Computed values

DFT-PBEsol gives ZrGe2O6 (space group C222) (remark: doubtful) a directionally averaged hole effective mass (harmonic mean) of 2.857 m0.
DFT-PBE gives NaBiTi2O6 (space group P4/mmm) (remark: doubtful) a directionally averaged hole effective mass (harmonic mean) of 1.520 m0.
SCAN gives rhombohedral BiFeO3 (space group R3c) (-2.25% biaxial strain in the (0001) plane) (remark: doubtful) a directionally averaged hole effective mass (harmonic mean) of 1.519 m0.
DFT (r2SCAN) gives B2O3 (space group R-3c, no. 167) (+3% (0001) biaxial strain) (remark: doubtful) a directionally averaged hole effective mass (harmonic mean) of 2.018 m0.